At the PBEsol+D3(BJ) level, Mg3SSe2 (space group Cc, monoclinic) shows a calculated widest gap near the Fermi level of 2.839 eV and a calculated gap between filled and empty levels of 2.839 eV. At the HSE06 hybrid DFT level, neutral Sn_Pb (site 3 of 3) in SnPb6S7 (space group Immm, orthorhombic) (28-atom cell) shows a calculated widest gap near the Fermi level of 0.543 eV and a calculated gap between filled and empty levels of 0.543 eV.